## Al$_7$Ir (Cmmm, orthorhombic)
HSE12 results
density of states N(E) averaged over approximately E$_F$ ± 0.2 eV: 0.239 states/eV per atom

## B2 RuTi, +4.5% shear, axes [001] and [110]
GGA-PBEsol results
density of states N(E) averaged over approximately E$_F$ ± 0.2 eV: 0.253 states/eV per atom
avg. Fermi velocity v$_F$: 7.319 10⁵ m/s
strain energy: 8.092 meV atom⁻¹
shear stress τ: 4.113 GPa

## Pd$_4$S (P$\bar{4}$2$_1$c, tetragonal), ε_[110] = -1%, uniaxial
GGA-PBEsol results
density of states N(E) averaged over approximately E$_F$ ± 0.2 eV: 0.509 states/eV per atom
strain energy: 0.652 meV atom⁻¹
applied uniaxial stress (σ > 0 for tension): -1.447 GPa

## PtTa (Pmma, orthorhombic)
mBEEF results
density of states N(E) averaged over approximately E$_F$ ± 0.2 eV: 0.745 states/eV per atom
avg. Fermi velocity v$_F$: 4.154 10⁵ m/s

## GaSi$_2$Zr (I4/mmm, tetragonal)
TM results
density of states N(E) averaged over approximately E$_F$ ± 0.2 eV: 0.543 states/eV per atom
avg. Fermi velocity v$_F$: 4.888 10⁵ m/s

## F$_6$HgRb$_2$ (Fm$\bar{3}$m, cubic)
MS-PBEl results
remark: doubtful: a missing or small moment may come from starting with too little spin, or none
density of states N(E) averaged over approximately E$_F$ ± 0.2 eV: 1.100 states/eV per atom

## CNbSiZr (P6$_3$mc, hexagonal)
LDA results
density of states N(E) averaged over approximately E$_F$ ± 0.2 eV: 0.510 states/eV per atom

## AgNb2B6 (P6/mmm), on the lattice of MgNb2B6
r²SCAN results
density of states N(E) averaged over approximately E$_F$ ± 0.2 eV: 0.299 states/eV per atom

## Hf2S (P63/mmc), +1.2% uniaxial strain along [11-20]
GGA-PBEsol results
remark: doubtful
density of states N(E) averaged over approximately E$_F$ ± 0.2 eV: 0.436 states/eV per atom

## CuAlSe2 (R3m)
rev-vdW-DF2 results
density of states N(E) averaged over approximately E$_F$ ± 0.2 eV: 0.091 states/eV per atom

## CuPt$_2$Ti (I4/mmm, tetragonal)
LDA (VWN) results
density of states N(E) averaged over approximately E$_F$ ± 0.2 eV: 0.439 states/eV per atom
avg. Fermi velocity v$_F$: 4.862 10⁵ m/s

## V2MoCr (F-43m), -1.5% biaxial strain in the (001) plane
GGA-PBEsol results
density of states N(E) averaged over approximately E$_F$ ± 0.2 eV: 0.828 states/eV per atom
avg. Fermi velocity v$_F$: 5.153 10⁵ m/s
strain energy: 7.926 meV atom⁻¹
mean in-plane stress (negative in compression): -6.807 GPa

## Fe7Al2 (P-3m1), at 6 GPa
rev-vdW-DF2 results
density of states N(E) averaged over approximately E$_F$ ± 0.2 eV: 0.882 states/eV per atom
spin polarization near E$_F$: -19.16 %
maximum site-projected spin moment: 2.288 μB

## GaIn$_4$N$_2$Sb$_3$ (R3m, rhombohedral)
optB88-vdW results
density of states N(E) averaged over approximately E$_F$ ± 0.2 eV: 0.202 states/eV per atom

## BPbTi$_3$ (Pm$\bar{3}$m, cubic), constrained to the Ti$_3$GaB lattice
mBEEF results
density of states N(E) averaged over approximately E$_F$ ± 0.2 eV: 0.654 states/eV per atom
maximum site-projected spin moment: 0.001 μB

## Pd5Mg (P-62m), on the lattice of Pd5Zn
WC results
remark: doubtful
density of states N(E) averaged over approximately E$_F$ ± 0.2 eV: 1.236 states/eV per atom

## Zr2CuPdAl2 (C2/m)
LDA results
density of states N(E) averaged over approximately E$_F$ ± 0.2 eV: 1.144 states/eV per atom
maximum site-projected spin moment: 0.000 μB

## RuCu5 (R32)
HSE06 results
density of states N(E) averaged over approximately E$_F$ ± 0.2 eV: 0.474 states/eV per atom

## Rh$_3$Zn (Pm$\bar{3}$m, cubic)
MS0 results
density of states N(E) averaged over approximately E$_F$ ± 0.2 eV: 1.013 states/eV per atom
avg. Fermi velocity v$_F$: 3.564 10⁵ m/s

## AlB$_4$Re (P6/mmm, hexagonal)
rev-vdW-DF2 results
density of states N(E) averaged over approximately E$_F$ ± 0.2 eV: 0.336 states/eV per atom

## Ni2AuCu (Cmmm)
r²SCAN results
density of states N(E) averaged over approximately E$_F$ ± 0.2 eV: 0.792 states/eV per atom
spin polarization near E$_F$: -60.17 %
maximum site-projected spin moment: 0.608 μB
directionally averaged bare plasma frequency: 6.072 eV
(ρλ)_avg over directions: 7.912 10⁻¹⁶ Ω m²

## As$_2$BiY$_3$ (P$\bar{3}$m1, trigonal), under biaxial strain of +1.6% in the (0001) plane
r²SCAN+D3(BJ)-ATM results
density of states N(E) averaged over approximately E$_F$ ± 0.2 eV: 0.141 states/eV per atom
strain energy: 5.394 meV atom⁻¹
mean in-plane stress (negative in compression): 1.996 GPa

## HW (P6$_3$/mmc, hexagonal)
GGA-PBEsol results
density of states N(E) averaged over approximately E$_F$ ± 0.2 eV: 0.331 states/eV per atom
avg. Fermi velocity v$_F$: 4.871 10⁵ m/s

## MoNbTiZn (P4mm, tetragonal), ε_[001] = -2%, uniaxial
GGA-PBEsol results
density of states N(E) averaged over approximately E$_F$ ± 0.2 eV: 0.803 states/eV per atom
avg. Fermi velocity v$_F$: 2.953 10⁵ m/s
strain energy: 3.237 meV atom⁻¹
applied uniaxial stress (σ > 0 for tension): -3.588 GPa

## Fe$_2$MnSi (Fm$\bar{3}$m, cubic)
r²SCAN results
density of states N(E) averaged over approximately E$_F$ ± 0.2 eV: 0.912 states/eV per atom
avg. Fermi velocity v$_F$: 1.554 10⁵ m/s
spin polarization near E$_F$: 99.43 %
maximum site-projected spin moment: 2.843 μB

## GeMn$_3$ (I4/mmm, tetragonal), under biaxial strain of -0.5% in the (100) plane
r²SCAN results
remark: not the ground state
density of states N(E) averaged over approximately E$_F$ ± 0.2 eV: 0.622 states/eV per atom
avg. Fermi velocity v$_F$: 3.548 10⁵ m/s
spin polarization near E$_F$: -25.24 %
maximum site-projected spin moment: 3.462 μB
strain energy: 54.83 meV atom⁻¹
mean in-plane stress (negative in compression): -8.294 GPa
measured: unstrained GeMn3 (D0_22, I4/mmm): ordered moment = 3.4 μB (for Mn, 298 K, composition Mn3.4Ge, site I)

## RhTi$_2$W (P4/mmm, tetragonal)
HSE06 results
density of states N(E) averaged over approximately E$_F$ ± 0.2 eV: 0.450 states/eV per atom
avg. Fermi velocity v$_F$: 4.977 10⁵ m/s
G$_{VRH}$: 81.74 GPa
aggregate Young's modulus Y (VRH): 217.6 GPa
C$_{11}$: 304.0 GPa
C$_{12}$: 206.6 GPa

## Nd2CuO4-type La$_2$O$_4$Pd, constrained to the La$_2$CuO$_4$ lattice
GGA-PBEsol results
density of states N(E) averaged over approximately E$_F$ ± 0.2 eV: 0.450 states/eV per atom

## FePb2 (I4/mcm)
TM results
density of states N(E) averaged over approximately E$_F$ ± 0.2 eV: 0.627 states/eV per atom
spin polarization near E$_F$: -23.88 %
maximum site-projected spin moment: 2.479 μB

## MnP-type PdSi, under biaxial strain of -3.6% in the (100) plane
HSE03 results
density of states N(E) averaged over approximately E$_F$ ± 0.2 eV: 0.227 states/eV per atom
strain energy: 36.59 meV atom⁻¹
mean in-plane stress (negative in compression): -10.09 GPa

## AlHg$_2$ (P2$_1$/m, monoclinic), constrained to the Ag$_2$Al lattice
N12 results
density of states N(E) averaged over approximately E$_F$ ± 0.2 eV: 0.329 states/eV per atom

## WC-type NNb
LDA results
density of states N(E) averaged over approximately E$_F$ ± 0.2 eV: 0.129 states/eV per atom